[DFT (r2SCAN)] BaMn2SnBi [P4/nmm, tetragonal]: density = 6.73 g/cm3, E_coh per atom = 3.26 eV/atom, density of states at the Fermi level = 0.20 per eV per atom
[DFT (r2SCAN)] VO(AsO4) (vanadyl arsenate) [Cc, monoclinic]: density = 3.73 g/cm3, formation energy with respect to competing phases = 14 meV atom⁻¹, E_coh per atom = 4.96 eV/atom
[DFT-PBE] Na3BiO3 [P-1]: density = 4.38 g/cm3, formation energy with respect to competing phases = 13 meV atom⁻¹, E_coh per atom = 3.57 eV/atom
[DFT (r2SCAN)] half-Heusler HfCoBi [F-43m]: density = 12.74 g/cm3, formation energy with respect to competing phases = -47 meV atom⁻¹, E_coh per atom = 4.78 eV/atom
[DFT (r2SCAN)] double perovskite Sr2CrWO6: density = 7.02 g/cm3, E_coh per atom = 6.03 eV/atom, density of states at the Fermi level = 0.16 per eV per atom
[DFT (r2SCAN)] CeNiSi2 [Cmcm, orthorhombic]: density = 6.25 g/cm3, formation energy with respect to competing phases = -40 meV atom⁻¹, E_coh per atom = 5.34 eV/atom, density of states at the Fermi level = 0.94 per eV per atom; vs experiment: density = 6.12 g/cm³ (CeNiSi2 type, X-ray density, X-ray diffraction)
[r2SCAN+U] NaFeCrO5 [P21]: density = 2.71 g/cm3
[DFT-PBE] EuIr4B4 [P4_2/n, tetragonal]: density = 13.63 g/cm3, formation energy with respect to competing phases = -35 meV atom⁻¹, E_coh per atom = 6.77 eV/atom, density of states at the Fermi level = 0.64 per eV per atom
[DFT (r2SCAN)] In3AlN4 [I-42m]: density = 6.29 g/cm3, formation energy with respect to competing phases = 36 meV atom⁻¹, E_coh per atom = 4.19 eV/atom
[r2SCAN+rVV10] Pb5Bi2O8 [I4/mmm, tetragonal]: density = 9.26 g/cm3, formation energy with respect to competing phases = 83 meV atom⁻¹, E_coh per atom = 4.11 eV/atom
[DFT (r2SCAN)] Sr3Rh2O5Cl2 [I4/mmm, tetragonal]: density = 5.35 g/cm3, formation energy with respect to competing phases = 122 meV atom⁻¹, E_coh per atom = 4.80 eV/atom, density of states at the Fermi level = 0.33 per eV per atom
[r2SCAN+U] MoP2O7 [P2_1, monoclinic]: density = 3.25 g/cm3, formation energy with respect to competing phases = -13 meV atom⁻¹
[DFT (r2SCAN)] Ba2SrTeO6 [R-3, rhombohedral]: density = 6.12 g/cm3, formation energy with respect to competing phases = -45 meV atom⁻¹, E_coh per atom = 5.08 eV/atom
[DFT (r2SCAN)] defect chalcopyrite cadmium gallium telluride [I-4, tetragonal]: density = 5.50 g/cm3, formation energy with respect to competing phases = -19 meV atom⁻¹; vs experiment: density = 5.77 g/cm³ (defect chalcopyrite)
[r2SCAN+rVV10] NaHg2AsBr2 [I-42d, tetragonal]: density = 5.89 g/cm3, E_coh per atom = 2.16 eV/atom
[DFT (r2SCAN)] LaNi2Ga2 [I4/mmm, tetragonal]: density = 7.45 g/cm3, formation energy with respect to competing phases = 27 meV atom⁻¹, E_coh per atom = 4.33 eV/atom, density of states at the Fermi level = 0.88 per eV per atom